DFT results

crystal & case & functional & remark & result \\
\hline
amorphous HfO$_{2}$ film on amorphous SiO$_{2}$ & Si atom (bonded to 4 O at 1.59 to 1.67 Å; 2.2 Å from the defect's centre; 1.0 Å into the amorphous SiO2 from the interface) at interstitial H (charge +1; 0.1 Å into the amorphous SiO2 from the interface) in a stack & r2SCAN ΔSCF on HSE06 geometries & atoms' shifts narrowly missed their lab check; one small model of the interface; the frozen core made Si's shifts 12% too large in test molecules & core-level Si 2p binding-energy shift (relative to the same atom without the defect) 1.02 eV \\
SiO$_{2}$/4H-SiC(11$\bar{2}$0) & added Si atom (bonded to 3 C at 1.88 to 1.95 Å and 1 Si at 2.58 Å; 2.6 Å into the 4H-SiC from the interface) at Si on C's site (charge +2; 2.6 Å into the 4H-SiC from the interface) in a stack & PBEsol ΔSCF on HSE06 geometries & atoms' shifts narrowly missed their lab check; one small model of the interface; includes a wider rearrangement of the stack; atoms move off their sites; the frozen core made Si's shifts 12% too large in test molecules; not converged with the cell's size & core-level Si 2p binding-energy shift (relative to the mean line inside the 4H-SiC without the defect) 0.41 eV; initial-state part of the Si 2p shift (relative to the mean line inside the 4H-SiC without the defect) 0.83 eV \\
SiO2 on Si3N4 & Si atom (bonded to 4 N at 1.65 to 1.80 Å; 2.8 Å from the defect's centre; 3.4 Å into the amorphous Si3N4 from the interface) at interstitial O (charge -2; 3.2 Å into the amorphous Si3N4 from the interface) in a stack & HSE06 ΔSCF & atoms' shifts narrowly missed their lab check; one small model of the interface; not converged with the cell's size; the frozen core made Si's shifts 12% too large in test molecules & core-level Si 2p binding-energy shift (relative to the same atom without the defect) -1.74 eV \\
monoclinic hafnium(IV) oxide & $\mathrm{Si_{Hf}}$-$\mathrm{Li_{i}}$, charge +1, atom: Si with 5 O at 1.67 to 1.84 Å and 1 Li at 2.43 Å, part of the defect & PBEsol ΔSCF on r2SCAN geometries & such values missed their lab check; the frozen core may make Si's shifts 10 to 20% too large & core-level Si 2p binding-energy shift (relative to Si on Hf's site at charge 0) 0.29 eV \\
Hf$_{0.5}$Zr$_{0.5}$O$_{2}$/SiO$_{2}$/Si(001) & Si atom (bonded to 3 O at 1.62 to 1.67 Å and 1 Si at 2.42 Å; 1.3 Å from the defect's centre; 1.1 Å into the amorphous SiO2 from the SiO2/Hf0.5Zr0.5O2 interface nearest the channel's lower face) at an O vacancy (charge 0; 2.3 Å into the amorphous SiO2 from the SiO2/Hf0.5Zr0.5O2 interface nearest the channel's lower face) in a stack & PBEsol ΔSCF on HSE06 geometries & atoms' shifts narrowly missed their lab check; one small model of the interface; includes a wider rearrangement of the stack; the frozen core made Si's shifts 12% too large in test molecules & core-level Si 2p binding-energy shift (relative to the same atom without the defect) -1.01 eV; initial-state part of the Si 2p shift (relative to the same atom without the defect) -0.64 eV; final-state (screening) part of the Si 2p shift (relative to the same atom without the defect) -0.37 eV \\
Si3N4 on Si(001) & Si atom (bonded to 1 N at 1.78 Å and 3 Si at 2.36 to 2.55 Å; 2.5 Å from the defect's centre; 1.5 Å into the Si from the interface) at a Si vacancy (charge -1; spin moment 1 μB; 3.8 Å into the Si from the interface) in a stack & HSE06 ΔSCF & atoms' shifts narrowly missed their lab check; one small model of the interface; the mean of any spin-split line; atoms move off their sites; the frozen core made Si's shifts 12% too large in test molecules & core-level Si 2p binding-energy shift (relative to the same atom without the defect) 0.53 eV \\
HfO$_{2}$/SiO$_{2}$/Si$_{0.75}$Ge$_{0.25}$(001) (channel strained to Si) & Si atom (bonded to 1 H at 1.49 Å, 2 Si at 2.35 to 2.36 Å and 1 Ge at 2.40 Å; bonded to the added H; 1.5 Å into the Si0.75Ge0.25 from the Si0.75Ge0.25/SiO2 interface at the channel's upper face) at a Si vacancy with added H (charge 0; spin moment 1 μB; 2.7 Å into the Si0.75Ge0.25 from the Si0.75Ge0.25/SiO2 interface at the channel's upper face) in a stack & PBEsol ΔSCF on HSE06 geometries & atoms' shifts narrowly missed their lab check; one small model of the interface; the alloy is an ordered stand-in; the mean of any spin-split line; the frozen core made Si's shifts 12% too large in test molecules & core-level Si 2p binding-energy shift (relative to the same atom without the defect) -0.12 eV \\
Si4O5N2 on Si(001) & Si atom (bonded to 1 O at 1.62 Å, 2 N at 1.70 to 1.78 Å and 1 Cl at 2.07 Å; bonded to the added Cl; 4.1 Å into the amorphous Si4O5N2 from the interface) at a Si dangling bond (backed by two N and one O) with added Cl (charge 0; 4.2 Å into the amorphous Si4O5N2 from the interface) in a stack & HSE06 ΔSCF & atoms' shifts narrowly missed their lab check; one small model of the interface; the frozen core made Si's shifts 12% too large in test molecules; includes this model's interface dipole & core-level Si 2p binding-energy shift (relative to the mean line inside the Si without the defect) 3.77 eV \\